iron monoaluminide (FeAl) in Pm-3m, (110)-oriented surface, 10.2 Å film
functional: PBEsol
work function Φ: 4.5 eV

anhydrous sodium sulfate-V
functional: r2SCAN
ε(0): 5
expt.: static permittivity = 7.9 (298 K)

CDA (CsH2AsO4) in P2_1/m
functional: r2SCAN
average high-frequency dielectric constant: 2.481
mean long-wavelength refractive index: 1.575
expt.: CsH2AsO4 (I-42d): refractive index = 1.57 (single crystal, at 532 nm, in the basal plane, 293 K)

BaFeCoAs2 in I-4m2
functional: optB86b-vdW
density of states within about 0.2 eV of the Fermi energy: 0.568 states/eV per atom

Ca2ScVO6 in I4/m
functional: PBEsol
average high-frequency dielectric constant: 6.785

(100)-oriented YNi2Ge2 surface in I4/mmm, 4.1 Å film
functional: PBE
calculated band gap: 0.0 eV

Cu3AgCl4 in P-43m
functional: revPBE
volume: 23 Å³ per atom

SnSi2GeO8 in P1, neutral v_{O} defect (site 2 of 8), 24-atom cell, from the pure elements
functional: LDA
remark: doubtful: it includes the strain energy of another functional's geometry
defect formation enthalpy ΔHf: 3.9 eV